Computed values

Crystal, System, Method, Remark, "Core-level C 1s binding-energy shift (relative to C bonded to 2 H, O and C in gaseous APTES) [eV]"
F/a-SiO2 at 4.1 F atoms nm⁻², "C atom (bonded to 2 H, O and C; one of 3 alike) of intact adsorbed (3-aminopropyl)triethoxysilane, θ = 0.69 nm⁻²", HSE06 ΔSCF on r2SCAN+rVV10 geometries, "not checked against measurements; one small patch, and a learned potential made the glass; the surface is metastable, as it has a lower form", 0.63